Compound; Symmetry; Case; Functional; Remark; Formation energy E_f [eV]
monoclinic Sc3InAl3N7; Cm, monoclinic; V_Al^0 (site 3 of 3), 42-atom cell, μi = μi(pure element); r2SCAN; -; 8.01
Nb11Mo; C2/m; neutral Nb vacancy (site 2 of 5), 36-atom cell, Mo-rich; HSE06; doubtful: it includes the strain energy of another functional's geometry; 3.29
CdSnAsSb; I212121; neutral Cd-on-Sb antisite, 32-atom cell, from the pure elements; HSE06; doubtful: it includes the strain energy of another functional's geometry; 1.34
monoclinic CsKSe5; Cm, monoclinic; V_Se^0 (site 2 of 3), 28-atom cell, μi = μi(pure element); PBEsol; -; 0.72